First-principles data

Mg1 Pd5 Sn1 (P4/mmm)
functional: TASK
density of states N(E) averaged over approximately E$_{F}$ ± 0.2 eV: 0.477 states/eV per atom